Simulation summary

1. CaGaO4B in Ccc2, vacant oxygen site (Va_O), 8d site (0.15, 0.37, 0.73): r2SCAN with HSE06 band edges (remark: further charges may be stable) transition level ε(+2/0) measured from the VBM 3.25 eV, transition level ε(+2/0) measured down from the CBM 2.61 eV
2. Sr6ZrO8 in Fm-3m, interstitial H: DFT-HSE06 transition level ε(+1/-1) measured from the VBM 3.80 eV, transition level ε(+1/-1) measured down from the CBM 1.50 eV
3. bixbyite In2O3 in Ia-3, F on O's site next to a vacancy of In: DFT-HSE06 (remark: the host may rearrange around F_O–v_In(+2); the host may rearrange around F_O–v_In(+1)) transition level ε(+2/+1) measured from the VBM 0.59 eV, transition level ε(+2/+1) measured down from the CBM 2.02 eV
4. HfZrO4 in Pc, Ta on Hf's site next to interstitial H, an ordered alloy: DFT-r2SCAN (remark: some electrons of Ta_Hf–H_i(-3) may be the host's own; some electrons of Ta_Hf–H_i(-5) may be the host's own; Ta_Hf–H_i(-5) may not be converged) transition level ε(-3/-5) measured from the VBM 4.62 eV
5. UCaBa2O6 in C2/m, vanadium atom occupying a uranium lattice site: r2SCAN with HSE06 band edges transition level ε(+2/+1) measured from the VBM 0.80 eV, transition level ε(+2/+1) measured down from the CBM 3.32 eV, transition level ε(+1/-1) measured from the VBM 1.40 eV, transition level ε(+1/-1) measured down from the CBM 2.71 eV
6. NbOF3 (niobium oxytrifluoride) in Cmcm, titanium atom occupying a niobium lattice site (Ti_Nb): r2SCAN+rVV10 with HSE06 band edges (remark: further charges may be stable) transition level ε(0/-1) measured from the VBM 1.55 eV, transition level ε(0/-1) measured down from the CBM 2.50 eV
7. AlGa3N4 in Pm, magnesium atom occupying an aluminum lattice site (Mg_Al): r2SCAN with HSE06 band edges (remark: further charges may be stable) transition level ε(0/-1) measured from the VBM 0.49 eV, transition level ε(0/-1) measured down from the CBM 3.23 eV
8. In6WO12 in R-3, Cr on In's site: DD-RSH-CAM transition level ε(0/-1) measured from the VBM 4.27 eV, transition level ε(0/-1) measured down from the CBM 0.42 eV
9. Sc3In3ZrSe8 in R-3m, In on Sc's site: r2SCAN+rVV10 with HSE06 band edges transition level ε(0/-1) measured from the VBM 0.00 eV, transition level ε(0/-1) measured down from the CBM 0.29 eV, transition level ε(-1/-2) measured from the VBM 0.20 eV, transition level ε(-1/-2) measured down from the CBM 0.09 eV
10. Ga4BaO7 in Pmn2_1, hydrogen interstitial (H_i): r2SCAN with HSE06 band edges transition level ε(+1/-1) measured from the VBM 4.11 eV, transition level ε(+1/-1) measured down from the CBM 0.47 eV
11. Ir3Ta2MgSb3 in Cc, nitrogen atom occupying an antimony lattice site (N_Sb), site at 0.27 0.42 0.75, multiplicity 4, Wyckoff letter a: DD-RSH-CAM transition level ε(-2/-3) measured from the VBM 0.67 eV, transition level ε(-2/-3) measured down from the CBM 0.71 eV, transition level ε(-3/-4) measured from the VBM 0.97 eV, transition level ε(-3/-4) measured down from the CBM 0.41 eV
12. Sc2ZnS4 in Fd-3m, zinc on the sulfur site (Zn_S): DFT-HSE06 transition level ε(+2/+1) measured from the VBM 1.50 eV, transition level ε(+2/+1) measured down from the CBM 0.07 eV, transition level ε(+1/0) measured from the VBM 1.55 eV, transition level ε(+1/0) measured down from the CBM 0.02 eV
13. Si2N2O in Cmc21, F on O's site: PBE0 transition level ε(+1/-1) measured from the VBM 4.27 eV
14. monoclinic As2Se3 in P21/c, interstitial Co: DD-RSH-CAM transition level ε(+2/+1) measured from the VBM 0.34 eV, transition level ε(+2/+1) measured down from the CBM 1.91 eV, transition level ε(+1/0) measured from the VBM 1.88 eV, transition level ε(+1/0) measured down from the CBM 0.37 eV
15. PdSeO3 in P21/m, F on O's site, site 4f at 0.3 0.54 0.29: r2SCAN+rVV10 with HSE06 band edges transition level ε(+1/0) measured from the VBM 1.19 eV, transition level ε(+1/0) measured down from the CBM 1.65 eV, transition level ε(0/-1) measured from the VBM 1.34 eV, transition level ε(0/-1) measured down from the CBM 1.50 eV
16. ScAcF6 in R-3, native fluorine interstitial (F_i): DFT-HSE06 transition level ε(+1/0) measured from the VBM 0.95 eV, transition level ε(+1/0) measured down from the CBM 8.08 eV, transition level ε(0/-1) measured from the VBM 2.35 eV, transition level ε(0/-1) measured down from the CBM 6.69 eV
17. CdMgTeSe in R3m, cobalt atom occupying a magnesium lattice site (Co_Mg): DFT-HSE06 transition level ε(0/-1) measured from the VBM 1.69 eV, transition level ε(0/-1) measured down from the CBM 0.14 eV
18. BiVO4 in Pbcn, Ni on V's site: DFT-HSE06 (remark: further charges may be stable) transition level ε(+2/-2) measured from the VBM 1.07 eV, transition level ε(+2/-2) measured down from the CBM 2.66 eV, transition level ε(-2/-3) measured from the VBM 1.56 eV, transition level ε(-2/-3) measured down from the CBM 2.17 eV
19. AgAuCl4 in C2/c, O on Cl's site, site 8f at 0.12 0.02 0.41: r2SCAN+rVV10 with HSE06 band edges transition level ε(+1/0) measured from the VBM 0.40 eV, transition level ε(+1/0) measured down from the CBM 1.38 eV, transition level ε(0/-1) measured from the VBM 1.57 eV, transition level ε(0/-1) measured down from the CBM 0.20 eV
20. Y2Mo3O12 in Pba2, N on O's site, site 4c at 0.01 0.37 0.43: r2SCAN with HSE06 band edges transition level ε(+1/0) measured from the VBM 0.94 eV, transition level ε(+1/0) measured down from the CBM 4.09 eV, transition level ε(0/-1) measured from the VBM 2.34 eV, transition level ε(0/-1) measured down from the CBM 2.69 eV
21. Al3Ba3As5 in R-3c, thulium atom occupying a barium lattice site (Tm_Ba), site at 0 0 0.25, multiplicity 6, Wyckoff letter a: r2SCAN+rVV10 with HSE06 band edges (remark: 4f levels left out) transition level ε(+1/0) measured from the VBM 1.70 eV, transition level ε(+1/0) measured down from the CBM 0.24 eV
22. cubic BaF2 in Fm-3m, interstitial Ba: DFT-HSE06 (remark: further charges may be stable) transition level ε(+2/+1) measured from the VBM 7.18 eV, transition level ε(+2/+1) measured down from the CBM 1.59 eV, transition level ε(+1/0) measured from the VBM 7.68 eV, transition level ε(+1/0) measured down from the CBM 1.09 eV
23. orthorhombic silicon diarsenide, carbon atom occupying an arsenic lattice site (C_As), Wyckoff position 4h (0.05, 0.89, 0.5): r2SCAN+rVV10 with HSE06 band edges transition level ε(0/-1) measured from the VBM 0.31 eV, transition level ε(0/-1) measured down from the CBM 1.19 eV
24. Zn3Ag2F8 in C2/m, vacant zinc site (Va_Zn), site at 0 0 0, multiplicity 2, Wyckoff letter a: DFT-HSE06 (remark: further charges may be stable) transition level ε(-1/-2) measured from the VBM 1.62 eV, transition level ε(-1/-2) measured down from the CBM 1.98 eV